Simulation summary

Q: What does r²SCAN give for tetragonal PtBe8Ge7As16 [I-4, No. 82]?
A: The net magnetization is 0.00 Bohr magnetons per atom.

Task: estimate the r²SCAN result for orthorhombic Y2NiRh4B4 [Fmmm, No. 69].
Answer: modulus of rigidity (G) 99 GPa and Young's modulus E 251 GPa

Task: estimate the r2SCAN+rVV10 result for cubic La3SiBr3 [I4132, No. 214].
Answer: ρ_calc 5.05 g/cc, formation energy with respect to competing phases -43 meV per atom, E_coh per atom 4.85 eV per atom and total density of states (TDOS) at EF 0.39 per eV per atom

Q: What does r2SCANh give for A-site-ordered perovskite LaCu3Cr4O12?
A: The net magnetization is 0.00 Bohr magnetons per atom.

Q: What does HSE give for alpha-Co2P2O7?
A: The net magnetization is 0.00 Bohr magnetons per atom.

Q: What does r2SCAN+rVV10 give for triclinic Sr5Mo2N7 [P-1, No. 2]?
A: The electron self-trapping energy is 0.10 eV and the self-trapped electron level depth is 0.51 eV.

Task: estimate the r²SCAN result for hexagonal YNiIn [P-62m, No. 189].
Answer: calculated VBM–CBM gap 0.00 eV

Task: estimate the r²SCAN result for orthorhombic Cu2MgSiSe3S [Pmn21, No. 31].
Answer: compression modulus 68 GPa

Task: estimate the r²SCAN result for the (011) orthorhombic Y2Ni2Ga surface [Immm, No. 71] (spin polarization neglected).
Answer: γ_surf 1.36 J/m²

Q: What does r²SCAN give for the (11-20) trigonal HfTiAl surface [P-3m1, No. 164]?
A: The γ_surf is 1.83 J/m².

Task: estimate the r²SCAN result for the (111) orthorhombic TmCoGe2 surface [Cmcm, No. 63] (spin polarization neglected).
Answer: vacuum work function 4.04 eV

Q: What does HSE give for Cs2Pd3S4 [Fmmm]?
A: The calculated VBM–CBM gap is 2.39 eV.

Task: estimate the the study of adsorption in HSE06+D4 (starting from r2SCAN's structures) result for the (110) tetragonal Zr2Ni2Hg surface [P4/mbm, No. 127].
Answer: adsorption energy ΔE_H calculated with HSE06+D4 -1.11 eV

Q: What does r2SCAN+rVV10 give for orthorhombic Y3SbTe2 [Immm, No. 71]?
A: The elongation of the crystal's equilibrium form is 1, the Wulff shape flatness is 1.021, the area-weighted mean surface energy from the Wulff construction is 0.64 J/m², the energy of formation of a 5 nm nanocrystal is -1.369 eV per atom and the sphericity (Wulff construction) is 0.82.

Q: What does r²SCAN give for the (122) orthorhombic Ti3Ta2MoB4 surface [Amm2, No. 38]?
A: The γ_surf is 2.96 J/m².

Q: What does r²SCAN give for orthorhombic Fe5Co6Ga [Immm, No. 71]?
A: The ρ_calc is 8.47 g/cc, the formation energy with respect to competing phases is 0 meV per atom, the E_coh per atom is 4.78 eV per atom and the total density of states (TDOS) at EF is 0.18 per eV per atom.

Task: estimate the HSE result for monoclinic Hf15MoO32 [Cm, No. 8].
Answer: calculated VBM–CBM gap 3.13 eV

Task: estimate the HSE result for LaGd15Bi16O48 [R3].
Answer: calculated VBM–CBM gap 3.88 eV

Q: What does the study of a defect (r2SCAN, along one configuration coordinate) give for N on O's site in wurtzite ZnO [P63mc]?
A: The full width at half-maximum (FWHM) of the defect-related PL band at room temperature is 0.38 eV and the Huang–Rhys parameter S of the defect center is 8.9.

Q: What does r2SCAN+rVV10 give for hexagonal Ba3As2P [P-62m, No. 189]?
A: The net magnetization is 0.00 Bohr magnetons per atom.

Q: What does HSE give for orthorhombic ordered Hf0.5Ti0.5O2 [P21212, No. 18]?
A: The V/N is 11.2 Å³/atom.

Q: What does r2SCAN+rVV10 give for the (100) monoclinic La3Mg7Sn4 surface [C2/m, No. 12]?
A: The vacuum work function is 3.10 eV.

Task: estimate the r²SCAN result for the (010) orthorhombic CaNi surface [Cmcm, No. 63] (slab: large).
Answer: r²SCAN ΔE_ads(N) -0.81 eV, r²SCAN ΔE_ads(O) -1.31 eV and r²SCAN adsorption energy difference ΔE_N* − ΔE_O* 0.50 eV

Q: What does r²SCAN give for tetragonal SrGe3 [I4/mmm, No. 139]?
A: The V/N is 22.8 Å³/atom.

Task: estimate the r²SCAN result for rhombohedral Mo6Ni7 [R-3m, No. 166].
Answer: calculated VBM–CBM gap 0.00 eV

Task: estimate the r2SCAN+rVV10 result for hexagonal Bi2Nb3S6 [P63/mcm, No. 193].
Answer: net magnetization 0.00 Bohr magnetons per atom

Q: What does r²SCAN give for gamma-BaAlF5?
A: The modulus of rigidity (G) is 25 GPa and the Young's modulus E is 65 GPa.

Q: What does derived from a search for surface states (r2SCAN+rVV10) give for orthorhombic ordered ZnSn0.5Si0.5N2 [Pmn21, No. 31]?
A: The semi-local surface gap normalised to the bulk value, Eg,surf/Eg,bulk is 89 %.

Task: estimate the r²SCAN result for monoclinic Ca3MgSn2O8 [C2/c, No. 15].
Answer: net magnetization 0.00 Bohr magnetons per atom

Q: What does r²SCAN give for rhombohedral YTi4N5 [R-3m, No. 166]?
A: The net magnetization is 0.00 Bohr magnetons per atom.

Task: estimate the r²SCAN result for orthorhombic Rh5AgZn6 [Immm, No. 71].
Answer: modulus of rigidity (G) 74 GPa and Young's modulus E 195 GPa

Task: estimate the r²SCAN result for the (0001) trigonal Ba8Nb7O24 surface [P-3m1, No. 164] (remark: on (0001), C next to Ba and Nb, H to O).
Answer: activation barrier Ea for dissociative adsorption of CH4(g) calculated with the r2SCAN functional 2.671 eV, r2SCAN CH4* dissociation barrier 2.81 eV and transition-state energy ETS for dissociative adsorption of CH4 (r²SCAN) 2.67 eV